DFT results

| Formula | Symmetry | System | Theory | Remark | Result |
|---|---|---|---|---|---|
| Ag2 Ge1 Mg1 O4 | I-4, no. 82 | point defect Ga_Mg, 1 in 4 | AM05 | - | calculated max. energy gap near E_F 0.300 eV; calculated HOMO-LUMO energy gap ΔE_HL 0.000 eV |
| Al5 In1 N6 | P3m1, no. 156 | point defect V_N^0 (site 6 of 6), 48-atom cell | hybrid DFT (HSE06) | doubtful | calculated max. energy gap near E_F 2.283 eV; net spin magnetic moment per cell 0.500 μ_B; max. atomic spin moment m_s 0.067 μ_B |
| 2H-BaNiO3 | - | point defect Br_O, 8.33% Br | DFT (r2SCAN) | - | calculated max. energy gap near E_F 0.848 eV; calculated HOMO-LUMO energy gap ΔE_HL 0.848 eV |
| VGeO4 | I-4 | - | B1WC | - | calculated max. energy gap near E_F 2.229 eV; calculated HOMO-LUMO energy gap ΔE_HL 2.225 eV; max. atomic spin moment m_s 0.934 μ_B |